At the HSE level, HfZrO2Se2 [R3] shows a calculated band gap of 3.10 eV. At the r²SCAN level, rhombohedral Sn2Na2O3 [R32, No. 155] shows a net magnetic moment μ of 0.00 μB per atom. At the rev-vdW-DF2 level, tetragonal CdLaSrH [P4/nmm, No. 129] shows a net magnetic moment μ of 0.00 μB per atom. At the Boltzmann equation in PET-MAD, on a structure that the potential relaxed and DFT didn't level, Ca2BeAs2 [P-6m2] (temperature: 300) shows an average lattice thermal conductivity at 300 K from the Boltzmann transport equation with a machine-learned potential of 4.98 W m-1 K-1, a MLIP-BTE lattice thermal conductivity κL in the best-conducting direction at 300 K of 6.37 W m-1 K-1, a lattice thermal conductivity along the least conductive direction at 300 K (BTE, machine-learned potential) of 2.22 W m-1 K-1, a MLIP-based Boltzmann-transport lattice thermal conductivity anisotropy (highest/lowest direction) at 300 K of 2.86, a mean phonon thermal conductivity κph at 300 K for isotopically pure material (Boltzmann transport, machine-learned force field) of 5.00 W m-1 K-1 and a mean relative phonon linewidth at 300 K (BTE, machine-learning potential) of 1.8 %. At the r2SCAN+U level, trigonal MoGa2O6 [P321, No. 150] shows a mass density of 5.99 g cm⁻³ and a formation energy ΔEcp relative to the most competing phases of 89 meV atom⁻¹. At the r²SCAN level, Ta2AuN [P-6m2] shows a net magnetic moment μ of 0.00 μB per atom. At the r2SCAN+rVV10 level, ScGeO2N [R3m] shows a ΔHf of -2.24 eV atom⁻¹. According to r2SCAN+rVV10, BaTc3As3 [P63/m] has a volume per atom of 21.4 Å^3/atom. At the HSE level, tetragonal ZnCaH4 [I-42m, No. 121] shows a calculated band gap of 4.14 eV. According to r²SCAN, rhombohedral CsTaP2O8 [R-3, No. 148] (temperature: 300) has a lattice contribution to the thermal conductivity at 300 K, maximized over direction (Boltzmann equation, r2SCAN functional) of 1.88 W m-1 K-1, a mean κ_lat at 300 K with no phonon–isotope scattering (r2SCAN phonon BTE) of 1.49 W m-1 K-1, a four-phonon contribution to the total scattering rate of heat-carrying phonons at 300 K (BTE, r2SCAN) of 27 % and a MFP below which phonons contribute 50% of κ_lat at 300 K (r²SCAN, BTE) of 5.4 nm. According to r²SCAN, rhombohedral SnAgSb3Te3 [R3m, No. 160] (wavelength: 633, thickness: 10) has a minimum principal-axis plasma energy ħω_p,min of 2.35 eV, a ratio of the second-largest to the largest principal plasma energy of 0.95, an optical reflectance for 633 nm light of 81 %, a −ε′/ε″ (633 nm) of 0.98, a L* of 92 and an a* (redness/greenness) of 0.00. According to r2SCAN+rVV10, Cs3Ge2I2Cl5 [I4/mmm] has a mass density of 3.99 g cm⁻³ and an atomisation energy per atom of 3.19 eV atom⁻¹.